First-principles data

MgZr9In2 [P4/mmm] by HSE12s => DOS within ~0.4 eV of EF 0.790 states/eV per atom
La6SnO12 [R-3], neutral missing O atom (next to 1 Sn), 38-atom supercell by HSE06 hybrid DFT => DOS within ~0.4 eV of EF 0.716 states/eV per atom
HfTa5N6 [P-3m1], Nb substitutional on Hf, 1 out of 4 by r2SCAN meta-GGA => DOS within ~0.4 eV of EF 0.268 states/eV per atom
TaNbWCo9 [C2] by HSE03 => DOS within ~0.4 eV of EF 0.527 states/eV per atom
ordered Ta1.5Nb0.5TiC3 [P3m1], neutral missing Ta atom (site 1 of 3), 48-atom supercell by r²SCAN-L => DOS within ~0.4 eV of EF 0.284 states/eV per atom
Ti2GaC MAX phase, Pb substitutional on Ti, 1 out of 16 by r²SCAN+SOC => DOS within ~0.4 eV of EF 0.351 states/eV per atom
VSi2 [P3212] by BEEF-vdW => DOS within ~0.4 eV of EF 0.476 states/eV per atom
Fe2Co3 [P-6m2] by DFT (PBEsol) (remark: doubtful) => DOS within ~0.4 eV of EF 1.246 states/eV per atom, spin polarization P close to the Fermi level -12.69 %, largest local magnetic moment (spin contribution) 1.618 μB
Y2AuCuSi2 [P-6m2], neutral missing Si atom (next to 3 Au), 24-atom supercell by sX-LDA => DOS within ~0.4 eV of EF 0.438 states/eV per atom
Hf5Ru6Sn [Immm] by BEEF-vdW => DOS within ~0.4 eV of EF 0.216 states/eV per atom
ordered InTe0.5Se0.5 [R-3m], P substitutional on Se, x_P = 25% by OFR2 (remark: doubtful: the k-mesh, or the interpolation on it, may be too coarse) => DOS within ~0.4 eV of EF 0.358 states/eV per atom
Ca3NiGa3 [P-1], Zr substitutional on Ca (next to 6 Ga and 2 Ni), 1 out of 12 by DFT (PBEsol) => DOS within ~0.4 eV of EF 0.637 states/eV per atom